First-principles data

crystal; symmetry; theory; volume [Å³/atom]
La₂Cu₂I; P6₃/mmc; r²SCAN+rVV10; 27.1
Pb₂FeVO₆; Pm; r²SCAN+U; 13.4
Mg4AlPS4; I-4; r2SCAN meta-GGA; 22.5
ThTc₂; Fd3̄m; r2SCAN meta-GGA; 19.4
Ti₃ZnC; Pm3̄m; DFT (PBEsol); 14.0
TcRu2; P63/mmc; r2SCAN meta-GGA; 13.7
Th₃NiGa₂Al₃; P6̄2m; r2SCAN meta-GGA; 21.4
LiLaSn; F4̄3m; r2SCAN meta-GGA; 32.6
Mn₂BiSb; P6̄m2; r2SCAN meta-GGA; 23.0
Tl₃MoO₄(HTeO₃)·2H₂O; P1̄; r²SCAN+rVV10; 14.7
TiMo₂; P3̄m1; r2SCAN meta-GGA; 15.7
TlBrF4; I4/mcm; r²SCAN+rVV10; 18.6
Tl4BaCl6; P4/mmm; r²SCAN+rVV10; 28.8
LaMgZn; P6̄2m; DFT (PBEsol); 24.2
KBaCu₂Sb₂; P3̄m1; r2SCAN meta-GGA; 29.4
LiGe₂N₃; Imm2; r²SCAN+rVV10; 10.9